{"compound": "gas-phase ion-pair formation e⁻ + GaMe(OSiH3) → GaMe⁺ + SiH3O⁻ + e⁻", "method": "PBE0-D3(BJ)//ωB97X-D3(BJ)", "remark": "not checked against measurements", "thermochemical threshold energy at 0 K [eV]": 7.75}